Computed values

At the r2SCAN level, the (114) surface plane of tetragonal Au2InMg7 (I4/mmm) shows a work function of 3.90 eV. According to HSE06, orthorhombic Ge2O5Sr (Cmce) has a calculated band gap of 4.16 eV. At the r2SCAN level, the (211) surface plane of tetragonal Ge2Hf3 (P4/mbm) (remark: on (211), with the saddle 1.17 eV below the gas) shows a barrier to splitting gaseous H2O in r2SCAN of 0.00 eV. According to r2SCAN, monoclinic GeLaSe3 (P2_1/c) has a shear modulus of 21 GPa and a Young's modulus of 53 GPa. According to r2SCAN, BiMoO4 (P-1) has a largest atomic moment of 0.43 μB, a magnetisation of 0.00 T and a lead of parallel spins over the best other order of -5 meV per magnetic atom. At the r2SCAN level, the (011) surface plane of monoclinic BaO11Ti5 (P2_1/c) shows an ionization energy of 7.37 eV. According to r²SCAN+rVV10, Cd3ZnSe4 (P-43m) has an energy of formation of -0.74 eV/atom. At the r²SCAN+rVV10 level, LiTi5Te10 (P-1) shows an energy of formation of -0.87 eV/atom. According to HSEsol, monoclinic Ba2Cu3S6V (C2/c) has a net moment of 0.00 μB/atom. According to r2SCAN, MoNi5 (C2/m) has a shear modulus of 99 GPa and a Young's modulus of 262 GPa. At the r2SCAN level, a dilute P solute in Fe5Co4Ge (C2/m) shows a heat of solution of P of -0.35 eV, a heat of solution of P at saturation of 0.50 eV and a change of volume by one atom of P of -3.5 Å³. According to r2SCAN, a neutral O vacancy in MnNbO4 (P-1) (O-rich) has a defect formation energy of 3.53 eV. According to r2SCAN, interstitial O in Mo3Zn3N (Fd-3m) has a binding energy of one added O atom of 0.54 eV, a volume that one added O atom takes up of 9.4 Å³ and a change of the cell's net moment with one O atom added of 0.00 μB. At the r²SCAN+U level, inverse trirutile Cr2WO6 (P42/mnm) shows a largest atomic moment of 2.40 μB, a magnetisation of 0.00 T and a lead of parallel spins over the best other order of -10 meV per magnetic atom. In the lab, it shows an ordered moment of 2.14 μB (for Cr, 4.2 K). At the r²SCAN+U+rVV10 level, orthorhombic CoO5Ti2 (Cmcm) shows a net moment of 0.00 μB/atom. According to r²SCANh, tetragonal Ag7AuB8O32Zn16 (I-42m) (spin-restricted) has a volume of 10.3 Å³/atom. At the r2SCAN level, the (111) surface plane of tetragonal Ag9SrZn2 (I4_1/amd) shows a surface energy of 0.96 J/m2. At the r2SCAN level, tetragonal KSnTe2 (I4/mcm) shows an energy of formation of -0.66 eV/atom. At the HSE06 level, triclinic As12Be8P4Si7V (P1) shows a calculated band gap of 1.06 eV. At the r²SCAN+rVV10 level, Ga15MoSe40 (P1) shows a shear modulus of 13 GPa and a Young's modulus of 32 GPa. At the r2SCAN level, the (032) surface of Ba7VW8O32 (P1) shows a surface energy of 0.49 J/m2. According to r2SCAN, a neutral N vacancy in Sc5Zr3N8 (R-3m) (N-rich) has a defect formation energy of 4.32 eV. According to r2SCAN, CuTi7(CO3)16 (P-1) has a bulk modulus of 37 GPa. According to r2SCAN, the (001) surface plane of tetragonal LaSbSc (I4/mmm) has an adsorption energy of O by r2SCAN of -2.184 eV.